Formula, Symmetry, Functional, Remark, Highest Γ-point phonon frequency [cm-1]
SnZnO2, R3m, MACE-MPA-0 (machine-learned potential), without LO-TO splitting, 471